La on Si's site near the interface of amorphous La2O3 on amorphous SiO2, 6.1 Å into the amorphous SiO2 from interface 1, at a site bonded to 4 O by TASK (remark: one site in one model; shallow levels aren't counted) -> stable charge state q for any EF in the a-La2O3 gap -1 e